Calculated properties

- amorphous oxide of Ga and Zn in the atomic ratio 1:2, Zn atom (bonded to 4 O at 1.93 to 1.96 Å), quenched sample no. 7, free of defects: r2SCAN (remark: such values missed their lab check; a learned potential made the glass) ⁶⁷Zn quadrupole coupling constant (C_Q) 8.5 MHz, EFG tensor asymmetry 0.21
- amorphous Ga-Zn oxide (Ga:Zn = 1:5), Zn atom (bonded to 4 O; 3.04 Å from the defect) at an O vacancy holding one H (charge +1; as H on metal; the missing O was bonded to 1 Ga and 2 Zn; nearest metals Zn at 1.7 Å, Zn at 1.8 Å, Ga at 2.9 Å, Zn at 3.0 Å and Zn at 3.5 Å): r2SCAN (remark: such values missed their lab check; a learned potential made the glass; the sign means little, as η is near 1) ⁶⁷Zn quadrupole coupling constant (C_Q) -25.2 MHz, EFG tensor asymmetry 0.92